First-principles data

| Formula | Case | Theory | Remark | Energy relative to the polar phase [meV per 8-atom cell] |
|---|---|---|---|---|
| an NbOI2-type monolayer of NbOClI (Cl and I on alternate bridges, with the metals paired across Cl) | in a form with no polar shift, on its own relaxed lattice | r2SCAN | not checked against measurements | 17.89 |
| NbOI2-type TiOCl2 monolayer | paraelectric phase, on the ferroelectric lattice | r²SCAN+rVV10 | not checked against measurements | 221.78 |